MACE-MPA-0 (machine-learned potential) gives a Lu dopant on a W site in hexagonal WAl₅ [P6₃22, #182] (1 in every 8 substituted) a substitution energy of 0.56 eV.